rhombohedral Mg2AlBiO6 [R3], In-for-Al substitution, site fraction 1/4 / RS-DDH / computed energy gap between occupied and unoccupied states: 3.499 eV
orthorhombic FrNa2Bi [Pmmn] / r²SCAN+D3(BJ)-ATM+SOC / DOS near E_F (about ±0.2 eV): 0.138 states/eV per atom
triclinic Ga5AlP2Sb4 [P1], neutral Ga vacancy defect (site 3 of 3), relative to the pure elements, supercell of 24 atoms / PET-MAD-S 1.6 (machine-learned potential) / formation energy E_f: 2.5 eV
ScPdP [P31m], Pt substituting for Pd, 1 in 9 / HSE06 (remark: doubtful: it includes the strain energy of another functional's geometry) / substitution energy: 0.0 eV